Formula & Symmetry & Theory & Result \\
\hline
ScOBr & C2/m & r2SCAN+D3(BJ) & highest Γ-point phonon frequency of the simulation cell 614.9 cm^-1 \\
ordered Mg$_{0.2}$Zn$_{0.8}$Se & R$\bar{3}$m & PBEsol & min. optical phonon freq. at Γ (imag. as negative) -65.42 cm^-1 \\
SrBe$_{2}$P$_{2}$ & I4/mmm & TM & hole effective mass m$_{h}$* harmonically averaged over directions 0.207 m0 \\
BaHfN$_{2}$ & I$\bar{4}$2d & PBEsol & min. optical phonon freq. at Γ (imag. as negative) 92.72 cm^-1; average ε$_{∞}$ 6.529; orientationally averaged refractive index in the long-wavelength limit 2.555; birefringence Δn (n$_{e}$ − n$_{o}$) -0.126 \\